{"compound": "reaction Ru(acac)3* + H* → Ru(acac)2* + Hacac* on Ru(10-15)", "system": "Hacac: acetylacetone (enol), acac: acetylacetonate", "method": "optB88-vdW//rev-vdW-DF2", "remark": "the same calculation in rev-vdW-DF2 missed its lab check; a lower path, on which other bonds change too, may exist; the barrier may be far too high, as the path may not begin at the reactant's lowest pose; only an estimate, as no saddle converged", "activation barrier from the separately adsorbed reactants [eV]": 2.05}
{"compound": "bixbyite indium oxide", "space_group": "Ia-3", "system": "F–N complex (F_O–N_O), charge 0, C1 symmetry, atom: the defect's N, with 4 In as neighbours", "method": "r2SCAN", "on-site force constant (stiffest axis, with all other atoms held) [eV/Å²]": 21.1, "on-site force constant (middle axis, with all other atoms held) [eV/Å²]": 15.8, "on-site force constant (softest axis, with all other atoms held) [eV/Å²]": 12.7}
{"compound": "zinc-blende AlAs", "space_group": "F-43m", "system": "Hf on Al's site, charge +1", "method": "PBEsol", "distance from Hf to As (the 4 nearest As) [Å]": 2.56, "stretching force constant between Hf and As (the 4 nearest As) [eV/Å²]": 8.5}
{"compound": "aqueous [Fe(CH3O3S)(H2O)5]²⁺", "system": "octahedral, sextet, ligand bound by 1 sulfuryl O; ligand, in any protonation state: methanesulfonate", "method": "ωB97M-V/SMD//B3LYP-D4 with 12 explicit outer waters", "total intrinsic atomic orbital charge on the outer waters [e]": 0.81}
{"compound": "process AlH(NH3)(g) + e⁻ → Al(NH3)(g) + H⁺(g) + 2e⁻", "method": "ωB97M-V//ωB97X-D3(BJ)", "remark": "not checked against measurements; a structure keeps a stray imaginary mode", "thermochemical threshold energy at 0 K [eV]": 16.60}
{"compound": "B1 magnesium oxide", "system": "Pb-for-Mg substitution, lowest-energy configuration for each charge state", "method": "r2SCAN", "remark": "not checked against measurements", "relaxation volume (charge +1, Fermi level at the valence band top) [Å³]": 16.1, "relaxation volume (charge +1, Fermi level at the conduction band bottom) [Å³]": 25.9}
{"compound": "titanium monosilicide", "space_group": "Pnma", "system": "off-center substitutional H at the Si site", "method": "LAK + defect scattering theory", "remark": "not checked against measurements; only the initial slope, as a whole at.% may add far less; may not be converged with the cell's size", "residual resistivity in the dilute limit (averaged over directions) [μΩ cm per at.%]": 74.4}
{"compound": "non-polar orthorhombic (Pbcn) HfO2 with Lu on 6.25% of the cation sites and Nb on 6.25% of the cation sites", "system": "stress-free, one quasi-random Hf28Lu2Nb2O64 cell", "method": "r2SCAN+rVV10", "remark": "not checked against measurements", "energy relative to the polar Pca21 phase [meV per formula unit]": 63.0}